First-principles data

DFT-PBEsol run on OH-terminated α-cristobalite SiO2(101) with 4.9 single Si-OH groups per nm², band of the O-H stretch of weakly hydrogen-bonded OH bonded to Si (2 modes per cell) at the reacting site after the step O-H* + SiPh(OMe)3 → O-SiPh(OMe)2* + MeOH, supercell cross-section 1.6 nm² (remark: the product may have lower forms) finished: average bond length for the stretching mode = 0.980 Å
rev-vdW-DF2 run on Si(100)-(2×1):H with one H bonded to each Si of every dimer, band of the antisymmetric C-H stretch of CH3 bonded to C (2 modes per cell) at the reacting site after the step Si-H* + Hf(NEtMe)4 → Si-NEtMe* + HfH(NEtMe)3, supercell cross-section 1.2 nm² (remark: the product may have lower forms) finished: average bond length for the stretching mode = 1.102 Å
r2SCAN+rVV10 run on (10-10) face of AlN whose topmost Al atoms each carry one NH2 and whose topmost N atoms each carry one H, band of the symmetric N-H stretch of NH2 bonded to Al (one mode per cell) at the reacting site after the step N-H* + Hf(NEtMe)4 → N-Hf(NEtMe)3* + HNEtMe, supercell cross-section 0.9 nm² (remark: the product may have lower forms) finished: average bond length for the stretching mode = 1.013 Å
r2SCAN+rVV10 run on SH/H-terminated Ge(100)-(2×1) (one of each per dimer, all SH on the same side of the dimer row), band of the Ge-H stretch of GeH bonded to three Ge (4 modes per cell), supercell cross-section 1.3 nm² finished: average bond length for the stretching mode = 1.539 Å, longitudinal interatomic force constant (Cartesian IFC) of the bond = 15.3 eV/Å²
DFT-PBEsol run on β-Si3N4(0001) with 6.0 NH2 and 6.0 NH per nm², band of the Si-N stretch of NH2 bonded to Si (mixed with the motion of the slab's own bonds; 2 modes per cell) at the reacting site before the step N-MoF5* + NH3 → N-MoF4(NH2)* + HF (earlier: MoF6 binds at N-H and loses F as HF; one surface proton had also moved), 1.5 nm² cell finished: average bond length for the stretching mode = 1.721 Å
rev-vdW-DF2 run on hydroxylated (-111)-oriented monoclinic HfO2 surface with 2.3 × 10¹⁴ terminal and 2.3 × 10¹⁴ bridging OH per cm², band of the O-H stretch of OH bonded to Hf (one mode per cell) at the reacting site before the step O-H* + HfBr4 → O-HfBr3* + HBr, supercell cross-section 1.3 nm² finished: average bond length for the stretching mode = 0.972 Å
DFT-PBEsol run on hydroxylated α-Al2O3(1-102), with 4.1 terminal OH and 4.1 bridging OH per nm², band of the Al-O stretch of OH bonded to Al (mixed with the motion of the slab's own bonds; 5 modes per cell), 1.2 nm² cell finished: average bond length for the stretching mode = 1.811 Å
rev-vdW-DF2 run on Si0.5Ge0.5(100), with OH on each dimer's Si and H on its Ge, on alternate sides of the row, band of the Si-O stretch of OH bonded to Si (mixed with the bend of OH bonded to Si; motion of the slab's own bonds; the lower in wavenumber of 2 such; 4 modes per cell), supercell cross-section 1.2 nm² (remark: one random arrangement of the alloy) finished: average bond length for the stretching mode = 1.678 Å